Computed values

Formula & System & Functional & Remark & Result \\
\hline
three-step thermal ALD of MoSi$_2$ (Mo(PF$_3$)$_6$ pulse, then Si$_2$Cl$_6$ pulse, then H$_2$ pulse) on Si-terminated hexagonal MoSi$_2$(10$\bar{1}$1) & doses: 10 Pa for 2 s then 100 Pa for 10 s then 100 Pa for 10 s, with 5 s purges & a mean-field microkinetic model on r2SCAN+rVV10//rev-vdW-DF2 (worse than guessing on published processes) & this model missed its lab check; no growth of MoSi2; that may be false, as this functional puts deposition too far uphill & net growth per cycle (GPC) of Mo at 100 °C 0.00 atoms/nm²; net growth per cycle (GPC) of Si at 100 °C 0.00 atoms/nm²; net growth per cycle (GPC) of Mo at 200 °C 0.00 atoms/nm²; net growth per cycle (GPC) of Si at 200 °C 0.00 atoms/nm²; net growth per cycle (GPC) of Mo at 300 °C 0.00 atoms/nm²; net growth per cycle (GPC) of Si at 300 °C 0.00 atoms/nm² \\
Mo thermal ALD on Mo(111) with MoO$_2$I$_2$ as the precursor and Al(CH$_3$)$_3$ as the co-reactant & doses: 10 Pa for 2 s then 100 Pa for 10 s, with 5 s purges & a mean-field microkinetic model on rev-vdW-DF2 (worse than guessing on published processes) & this model missed its lab check; a real surface may go on oxidising; saturation is unsure, as dense layers rebuild the surface; no growth of Mo, with solid Al2O3 favoured; that may be false, as this functional puts deposition too far uphill & net growth per cycle (GPC) of Mo at 200 °C 0.00 atoms/nm² \\
MoF$_5$/SiH$_3$N(CH$_3$)$_2$ thermal ALD of Mo$_5$Si$_3$ (MoF$_5$ dosed first) on Si-terminated Mo$_5$Si$_3$(110) & doses: 10 Pa for 2 s then 100 Pa for 10 s, with 5 s purges & a mean-field microkinetic model on optB88-vdW//rev-vdW-DF2 (worse than guessing on published processes) & this model missed its lab check; growth from the precursor alone may be false; some by-products' volatility is assumed; saturation is unsure, as dense layers rebuild the surface; no growth of Mo5Si3; that may be false, as this functional puts deposition too far uphill & net growth per cycle (GPC) of Mo at 100 °C 0.00 atoms/nm²; net growth per cycle (GPC) of Si at 100 °C 0.00 atoms/nm² \\